We ran HSE06 on r²SCAN+rVV10 geometries on w-Al₀.₇₅Sc₀.₂₅N with 6.25% Si and 2.08% compensating vacancies on the cation sublattice (zero stress, single Al₃₂Sc₁₂Si₃N₄₈ SQS, lowest-energy unconstrained switching path found, 48 f.u. reversed) and found that its calculated band gap (at the transition state) is 3.95 eV. When rutile TiO2 with 2 Y for Ti and 2 interstitial H in 8 formula units (lowest arrangement found, stress-free, space group Ima2) is calculated with DD-PBE0 on r²SCAN+rVV10 geometries (remark: not checked against measurements), the calculated band gap is 4.07 eV. We ran hybrid DFT (HSE06) on wurtzite GaN with Ca on 12.5% of the cation sites and compensating vacancies on 4.17% of the N sites (stress-free, one quasi-random Ga42Ca6N46 cell) (remark: this method missed its lab check) and found that its calculated band gap (counting any defect levels) is 1.23 eV. When zinc-blende-type Ga₀.₇₅Sc₀.₂₅N alloyed with Y at a cation fraction of 12.5% (relaxed lattice parameters and positions (zero stress), one Ga₃₀Sc₁₂Y₆N₄₈ SQS, no configurational averaging) is calculated with r²SCAN+rVV10 (remark: the same calculation in HSE06 missed its lab check), the calculated band gap (counting any defect levels) is 2.54 eV. We ran HSE06 on r²SCAN+rVV10 geometries on the (10-10) 180° domain wall in wurtzite GaN (IDB*, zigzag orientation, biaxial strain ε = -2% in the plane normal to [0001]) (remark: not checked against measurements; small changes of the gap are unreliable) and found that its calculated band gap (of a single domain, on the supercell's k-mesh) is 3.31 eV, its calculated band gap (with the walls, on the supercell's k-mesh) is 3.39 eV, its valence band edge relative to a single domain's is -0.03 eV and its conduction band edge relative to a single domain's is 0.05 eV. When wurtzite AlN with B on 20.8% of the cation sites (stress-free, one quasi-random Al38B10N48 cell) is calculated with r²SCAN+rVV10 (remark: the same calculation in HSE06 missed its lab check), the calculated band gap (counting any defect levels) is 5.02 eV. We ran HSE06 on r²SCAN+rVV10 geometries on perovskite SrTiO3 with 2 Y for Sr and 2 Al for Ti in 8 formula units (one quasi-random cell, stress-free, space group P1) (remark: not checked against measurements) and found that its calculated band gap is 3.70 eV. When Zn-doped antipolar orthorhombic Pbca ZrO₂ with 6.25% Zn on the cation sites and 3.12% charge-compensating O vacancies on the O sites (relaxed lattice parameters and positions (zero stress), one Zr₃₀Zn₂O₆₂ SQS, no configurational averaging) is calculated with HSE06 on r²SCAN+rVV10 geometries (remark: not checked against measurements), the calculated band gap (counting any defect levels) is 5.10 eV. When a rutile TiO₂ supercell (16 formula units) with 1 Al and 1 V substituting for Ti atoms (most stable of the configurations tested, unstressed, monoclinic Cm) is calculated with DD-PBE0 on r²SCAN+rVV10 geometries (remark: not checked against measurements), the calculated band gap is 2.78 eV. When Sr-doped antipolar orthorhombic Pbca ZrO₂ with 3.12% Sr on the cation sites and 1.56% charge-compensating O vacancies on the O sites (epitaxially strained to the (111) plane of the polar phase at +3% biaxial strain, in its own lowest-energy orientation, single Zr₃₁SrO₆₃ SQS) is calculated with DFT (PBEsol) (remark: not checked against measurements), the calculated band gap (counting any defect levels) is 3.58 eV. We ran optB86b-vdW on a rhombohedrally stacked H-MoTe₂ bilayer (AbA/BcB from bottom to top) (in-plane lattice strained +4% along both axes, site letters run upward, cations lowercase and anions uppercase) (remark: not checked against measurements) and found that its calculated band gap is 0.35 eV. When Ca/Ti co-doped rocksalt GaN with 12.5% Ca and 12.5% Ti on the cation sites (relaxed lattice parameters and positions (zero stress), one Ga₃₆Ca₆Ti₆N₄₈ SQS, no configurational averaging) is calculated with r²SCAN+rVV10 (remark: the same calculation in HSE06 missed its lab check), the calculated band gap (counting any defect levels) is 2.24 eV. We ran DD-PBE0 on r²SCAN+rVV10 geometries on La-doped rutile TiO₂ with 2 La replacing Ti and 1 O vacancy per 8 formula units (coherent epitaxial (101) film on MoO₂, most stable of the arrangements tested, P1 structure) (remark: not checked against measurements; the rutile cell is probably only metastable; the rutile cell is partly reconstructed; for one orientation of the dopants) and found that its calculated band gap is 4.67 eV. When monoclinic (P21/c) ZrO2 with Ba on 3.12% of the cation sites and compensating vacancies on 1.56% of the O sites (clamped to the polar phase's (001) plane at +1% biaxial strain, in its own lowest orientation, one quasi-random Zr31BaO63 cell) is calculated with DFT (r2SCAN) (remark: not checked against measurements), the calculated band gap (counting any defect levels) is 4.15 eV. When layered h-AlN (constrained flat) doped with 2.08 cat.% Be and with O on 2.08% of the anion sites (relaxed lattice parameters and positions (zero stress), one Al₄₇BeN₄₇O SQS, no configurational averaging) is calculated with DFT (r2SCAN) (remark: the same calculation in HSE06 missed its lab check), the calculated band gap (counting any defect levels) is 4.04 eV. When antipolar orthorhombic (Pbca) ZrO2 with Al on 3.12% of the cation sites and Ta on 3.12% of the cation sites (stress-free, one quasi-random Zr30AlTaO64 cell) is calculated with HSE06 on r²SCAN+rVV10 geometries (remark: not checked against measurements), the calculated band gap (counting any defect levels) is 5.14 eV.